Simulation summary

rev-vdW-DF2 run on CoCp(CO) adsorbed on Co/Si-terminated CoSi(100) (remark: this method missed its lab check; some starts fell apart, so it may be short-lived) finished: reaction energy to form it from solid cobalt and gaseous CH4, H2O and H2 = 5.59 eV
r2SCAN meta-GGA run on an extra Ta atom in amorphous TaC, relaxed from the largest voids, mean over sites (remark: a learned potential made the glass) finished: Bader partial charge of tantalum at the transition state of the lowest-activation-energy hop = 1.36 e, V_B(Ta) at the TS of the lowest-E_a hop = 14.6 Å3, Ta magmom at the transition state of the easiest hop = 0.0 μB, d_NN(Ta) at the saddle point of the lowest-barrier hop = 2.12 angstrom
rev-vdW-DF2 run on surface-bound CH4 on (210)-oriented HfSi (silicon termination, axial lengths b < c < a) finished: d_max(C-H) within the adsorbate = 1.11 angstrom
HSE06 hybrid DFT run on wurtzite Al0.67Sc0.33N with In on 16.7% of the cation sites, stress-free, one quasi-random Al24Sc16In8N48 cell, single domain (remark: not checked against measurements) finished: piezoelectric tensor component e33 = 2.21 C/m², piezoelectric tensor component e31 = -0.67 C/m², piezoelectric tensor component e15 = -0.26 C/m², clamped-film piezoelectric coefficient e31,f = -2.00 C/m²
rev-vdW-DF2 run on CH3CH2C adsorbed on Ni-terminated δ-Ni2Si(100) (axes b < a < c) (remark: this method missed its lab check) finished: formation energy (reference species: CH4(g), H2(g)) = 2.53 eV
r2SCAN meta-GGA run on amorphous 1:3:2 indium-gallium-zinc oxide, H atom (nearest O at 0.990 and 2.41 Å; its O has Ga at 1.96 Å (which has 5 O), In at 2.18 Å (6 O), Zn at 2.29 Å (5 O)) at an O vacancy holding two H (charge +1; as one H on metal and a hydroxyl; the missing O was bonded to 2 Ga and 2 Zn; nearest metals Zn at 1.7 Å, Ga at 1.9 Å, Ga at 2.3 Å, Zn at 2.5 Å and Ga at 3.4 Å) (remark: not checked against measurements; a learned potential made the glass; it may ionize in a larger cell; this form is never the stable one in HSE06) finished: A_iso(¹H) = -15.4 MHz, principal hyperfine parameter A_ii of ¹H (smallest in magnitude) = 29.0 MHz, second-strongest principal hyperfine coupling to the hydrogen-1 nucleus = -35.0 MHz, ¹H hyperfine interaction along the principal axis of strongest coupling = -40.0 MHz
r2SCAN+rVV10 run on a free-standing (010) film of 2 cation layers cut from polar orthorhombic (Pca21) Hf0.5Zr0.5O2, polar axis c, Hf and Zr in alternate planes, with 2 × (O replaced by 2 F) on each face per 27 Å² cell (remark: not checked against measurements; it may have no barrier to the lower form; only metastable; the k-mesh can miss a band edge) finished: χ (bulk CBM, two-surface average) = 5.38 eV
HSE06 hybrid DFT run on α-aluminum oxide, Mg–vacancy complex (Mg_Al–V_O), in its lowest form at each charge (remark: the supercell may bias an open shell's anisotropy; not checked against measurements) finished: P_min (q = 0), lowest principal value of the elastic dipole tensor P_ij (P > 0 for expansion) = 3.7 eV, intermediate eigenvalue of the elastic dipole tensor in charge state 0 (positive for lattice expansion) = 5.0 eV, largest principal value of the elastic dipole tensor in charge state 0 (positive for lattice expansion) = 8.2 eV
ωB97X-D3(BJ) run on reactant adduct of the vapor-phase abstraction step MoO2Br2 + CH3 → MoO2Br + CH3Br, doublet finished: entropy minus the summed entropies of the isolated reactants, all at 1 bar and 298 K = -119.8 J/(mol K), molybdenum–carbon interatomic distance for the additional bond joining the reactants = 3.03 angstrom, Mayer bond index of the additional Mo–C bond joining the two reactants = 0.21, Hirshfeld partial charge summed over the first reactant's atoms = -0.05 e, net spin population on the first reactant fragment = 0.14
r2SCAN + T-matrix and Boltzmann transport run on carbon in Fd-3m, Nb on a lattice site (Nb_C), charge -1, 2 unpaired electrons, no free-carrier scattering, 1e20 defects/cm³ (remark: this method missed its lab check on dopants that give free carriers; leaves out scattering by the defect's spin or reorientation) finished: phononic thermal conductivity k_ph at 200 K = 645 W/(m·K), phononic thermal conductivity k_ph at 400 K = 428 W/(m·K), phononic thermal conductivity k_ph at 600 K = 385 W/(m·K)
r2SCAN ΔSCF on r2SCAN+rVV10 geometries run on clean TiN(100) slab, surface Ti atom (bonded to 5 N, and to N of the adsorbate; 0.2 Å above the adsorbate-free surface's top heavy atom) beside the adsorbed product of the step Hf(NMe2)4 → Hf(NMe2)3* + NMe2*, coverage 0.86 per nm² (remark: its lab check passed, but had no case like this; the program warned about the relaxation's electronic state; its calibration, in a metal, may not carry over; the product may have lower forms) finished: Ti 2p3/2 binding energy (referenced to the Fermi level, calibrated to one measured line) = 455.23 eV
r2SCAN meta-GGA run on amorphous InGaZnO4 (cooled at 3 K/ps), O atom (bonded to 1 In, 2 Ga and 1 Zn; 3.24 Å from the defect) at interstitial H (charge -1; as H on metal; nearest metals Zn at 1.7 Å, Zn at 1.9 Å, In at 2.2 Å, Ga at 2.7 Å and Ga at 3.1 Å) (remark: such values missed their lab check; a learned potential made the glass; usually not the lowest form at this charge; includes a lasting rearrangement of the glass) finished: nuclear quadrupole coupling constant C_Q of ¹⁷O = 2.82 MHz, quadrupolar asymmetry = 0.59
HSE06 on r2SCAN geometries run on amorphous In2O3, O atom (bonded to 4 In at 2.18 to 2.28 Å), defect-free, quenched sample 2 (remark: such values missed their lab check; a learned potential made the glass) finished: nuclear quadrupole coupling constant C_Q of ¹⁷O = 1.03 MHz
HSE06 hybrid DFT run on V_O near the interface of SiO2 and Si3N4, with SiO2 on top, 2.7 Å into the amorphous SiO2 from interface 1, at a site bonded to 2 Si (remark: one site in one model; one charge is only metastable; this method missed its lab check) finished: energy of the vertical -2 → -1 charge transition level measured from the valence band edge of amorphous Si3N4 = 3.11 eV, Franck-Condon relaxation energy in charge state -1 after the vertical transition from -2 = 1.40 eV, configuration coordinate displacement ΔQ for the -1/-2 transition = 8.4 amu^½ Å
r2SCAN+rVV10 run on Al(111) with 8.2 H/nm² on the terrace, etch step *AlH + *H → AlH2(g) (the Al is an adatom, and takes H from the terrace), 1.10 nm² cell (remark: the open-shell product is less sure) finished: ΔE_ZPE for the reaction to the separated products = -0.10 eV
DFT (PBEsol) run on Mn diffusion along the Σ5 (210)[001] symmetric tilt grain boundary in fcc Cu (remark: the same calculation in r2SCAN missed its lab check) finished: migration energy of the Mn–vacancy pair on Cu sites along [001] = 0.81 eV, migration energy of the Mn–vacancy pair on Cu sites along [1-20] = 0.85 eV, Mn interstitial(cy) migration barrier along [001] = 0.98 eV, Mn interstitial(cy) migration barrier along [1-20] = 1.21 eV